Fe₂ZrGe₂ in #139
functional: AM05
DOS near EF (about ±0.2 eV): 1.060 states/eV per atom
spin polarisation of the electronic states near the Fermi level: -51.93 %
maximum site-projected spin moment: 0.976 μ_B